a-In–Ga–Zn–O with cation ratio In:Ga:Zn = 2:3:1, O atom (bonded to 3 In and 1 Zn; 2.93 Å from the defect) at an O vacancy (charge 0; the missing O was bonded to 1 In and 2 Ga; nearest metals In at 1.3 Å, Ga at 1.8 Å, Ga at 2.4 Å, In at 3.3 Å and Zn at 3.5 Å) by HSE06 on r²SCAN geometries (remark: such values missed their lab check; a learned potential made the glass) => ¹⁷O quadrupolar coupling constant C_Q -3.07 MHz
a-In–Ga–Zn–O with cation ratio In:Ga:Zn = 1:4:1, O atom (bonded to 2 Ga and 2 Zn at 1.87 to 2.20 Å), defect-free, quenched sample 4 by r²SCAN (remark: such values missed their lab check; a learned potential made the glass) => ¹⁷O quadrupolar coupling constant C_Q -3.97 MHz, η (EFG) 0.16
amorphous In-Zn oxide (In:Zn = 2:1), O atom (bonded to 3 In; 2.65 Å from the defect) at interstitial H (charge -1; as a hydroxyl; nearest metals In at 2.6 Å, In at 2.8 Å, In at 2.8 Å, In at 2.8 Å and In at 3.2 Å) by HSE06 on r²SCAN geometries (remark: such values missed their lab check; a learned potential made the glass; it may ionize in a larger cell; metals trap two of the electrons, and in HSE06 such forms are almost never as stable as charge +1; includes a lasting rearrangement of the glass) => ¹⁷O quadrupolar coupling constant C_Q 4.89 MHz
amorphous oxide of In and Ga in the atomic ratio 1:2, O atom (bonded to 3 In and 1 Ga at 1.98 to 2.50 Å), defect-free, quenched sample 7 by HSE06 on r²SCAN geometries (remark: such values missed their lab check; a learned potential made the glass) => ¹⁷O quadrupolar coupling constant C_Q 4.14 MHz
a-In–Ga–Zn–O with cation ratio In:Ga:Zn = 1:3:2, O atom (bonded to 2 Ga and 2 Zn; to 1 Ga and 3 Zn without the defect; 1.65 Å from the defect) at an O vacancy with one H 3.9 Å away (charge -1; as H on metal; the missing O was bonded to 1 Ga and 3 Zn; the metals nearest to the vacant site are Ga at 1.6 Å, Zn at 1.6 Å, Ga at 2.0 Å, Ga at 3.2 Å and Ga at 3.3 Å) by r²SCAN (remark: such values missed their lab check; a learned potential made the glass; it may ionize in a larger cell; metals trap two of the electrons, and in HSE06 such forms are almost never as stable as charge +1; the sign means little, as η is near 1) => ¹⁷O quadrupolar coupling constant C_Q 2.73 MHz, η (EFG) 0.92
amorphous In-Ga oxide (In:Ga = 1:1), O atom (bonded to 3 In and 1 Ga; 3.77 Å from the defect) at an O vacancy holding one H (charge +1; as H on metal; the missing O was bonded to 2 In and 2 Ga; nearest metals Ga at 1.6 Å, In at 2.2 Å, In at 2.3 Å, Ga at 2.6 Å and Ga at 3.6 Å) by LAK on r²SCAN geometries (remark: such values missed their lab check; a learned potential made the glass) => ¹⁷O quadrupolar coupling constant C_Q -3.22 MHz
am-Ga2O3, O atom (bonded to 3 Ga at 1.86 to 1.93 Å), defect-free, quenched sample 8 by r²SCAN (remark: such values missed their lab check; a learned potential made the glass) => ¹⁷O quadrupolar coupling constant C_Q 6.12 MHz, η (EFG) 0.58
a-In–Ga–Zn–O with cation ratio In:Ga:Zn = 1:3:6, O atom (bonded to 1 In, 1 Ga and 2 Zn; 2.68 Å from the defect) at an O vacancy holding one H (charge -1; as H on metal; the missing O was bonded to 3 In and 1 Zn; nearest metals In at 2.1 Å, Zn at 2.3 Å, In at 2.4 Å, In at 2.4 Å and In at 3.1 Å) by LAK on r²SCAN geometries (remark: such values missed their lab check; a learned potential made the glass; it may ionize in a larger cell; metals trap two of the electrons, and in HSE06 such forms are almost never as stable as charge +1) => ¹⁷O quadrupolar coupling constant C_Q -1.47 MHz
amorphous oxide of Ga and Zn in the atomic ratio 2:1, O atom (bonded to 2 Ga and 1 Zn at 1.85 to 1.98 Å) (the lower in coupling of 2 such), defect-free, quenched sample 3 by HSE06 on r²SCAN geometries (remark: such values missed their lab check; a learned potential made the glass) => ¹⁷O quadrupolar coupling constant C_Q 3.81 MHz
amorphous In-Zn oxide (In:Zn = 1:2), O atom (bonded to 3 In and 1 Zn at 2.04 to 2.40 Å), defect-free, quenched sample 4 by r²SCAN (remark: such values missed their lab check; a learned potential made the glass) => ¹⁷O quadrupolar coupling constant C_Q 4.54 MHz, η (EFG) 0.49
a-In–Ga–Zn–O with cation ratio In:Ga:Zn = 10:1:1, O atom (bonded to 2 In and 1 Zn; 2.78 Å from the defect) at an O vacancy holding two H (charge 0; as two H on metals; the missing O was bonded to 2 Ga and 1 Zn; nearest metals Ga at 1.6 Å, Ga at 2.1 Å, Zn at 2.1 Å, Ga at 3.2 Å and In at 3.5 Å) by HSE06 on r²SCAN geometries (remark: such values missed their lab check; a learned potential made the glass; includes a lasting rearrangement of the glass) => ¹⁷O quadrupolar coupling constant C_Q 2.75 MHz
a-In–Ga–Zn–O with cation ratio In:Ga:Zn = 3:2:1, O atom (bonded to 2 In, 1 Ga and 1 Zn; 3.66 Å from the defect) at an O vacancy with two H 2.1 and 4.1 Å away (charge +2; as one H on metal and a hydroxyl; the missing O was bonded to 1 In and 2 Ga; the metals nearest to the vacant site are Ga at 2.4 Å, In at 2.5 Å, Ga at 2.6 Å, In at 3.2 Å and In at 3.3 Å) by LAK on r²SCAN geometries (remark: such values missed their lab check; a learned potential made the glass) => ¹⁷O quadrupolar coupling constant C_Q 2.73 MHz
amorphous oxide of In and Zn in the atomic ratio 5:1, O atom (bonded to 3 In; 3.52 Å from the defect) at an O vacancy holding one H (charge +1; as H on metal; the missing O was bonded to 3 In; nearest metals In at 2.0 Å, In at 2.0 Å, In at 2.2 Å, Zn at 3.3 Å and In at 3.6 Å) by r²SCAN (remark: such values missed their lab check; a learned potential made the glass) => ¹⁷O quadrupolar coupling constant C_Q 3.40 MHz, η (EFG) 0.55
a-In–Ga–Zn–O with cation ratio In:Ga:Zn = 3:1:1, O atom (bonded to 2 In, 1 Ga and 1 Zn; 3.04 Å from the defect) at an O vacancy (charge 0; the missing O was bonded to 1 In and 2 Ga; nearest metals In at 1.4 Å, Ga at 1.8 Å, Ga at 2.3 Å, In at 3.5 Å and In at 3.5 Å) by HSE06 on r²SCAN geometries (remark: such values missed their lab check; a learned potential made the glass; it may ionize in a larger cell) => ¹⁷O quadrupolar coupling constant C_Q -2.54 MHz
amorphous Ga-Zn oxide (Ga:Zn = 5:1), O atom (bonded to 2 Ga and 1 Zn; 3.99 Å from the defect) at interstitial H (charge +1; as a hydroxyl; nearest metals Ga at 2.4 Å, Zn at 2.6 Å, Ga at 2.6 Å, Zn at 3.1 Å and Ga at 3.1 Å) by LAK on r²SCAN geometries (remark: such values missed their lab check; a learned potential made the glass; includes a lasting rearrangement of the glass) => ¹⁷O quadrupolar coupling constant C_Q 6.11 MHz
a-In–Ga–Zn–O with cation ratio In:Ga:Zn = 2:1:3, O atom (bonded to 4 Zn; 3.04 Å from the defect) at interstitial H (charge -1; as a hydroxyl; nearest metals Zn at 2.3 Å, Zn at 2.3 Å, Zn at 2.5 Å, Zn at 2.6 Å and Zn at 2.8 Å) by HSE06 on r²SCAN geometries (remark: such values missed their lab check; a learned potential made the glass; metals trap two of the electrons, and in HSE06 such forms are almost never as stable as charge +1; includes a lasting rearrangement of the glass) => ¹⁷O quadrupolar coupling constant C_Q 3.04 MHz